Computed values

We ran DFT (PBEsol) on Mn6RuPtN2 (space group P4/mmm) (remark: doubtful) and found that its E_form is -0.3 eV/atom.
When CdTiNSb (space group P3m1) is calculated with PET-OMat-S (machine-learned potential), the E_form is -0.1 eV/atom.
We ran PET-OMat-S+D3(BJ) (machine-learned potential) on Ga2Al2BP5 (space group R3m) and found that its E_form is -0.3 eV/atom.
We ran DFT (PBE) on a freestanding sheet of BiSbSe3 (remark: doubtful: it includes the strain energy of another functional's geometry) and found that its E_form is -0.3 eV/atom.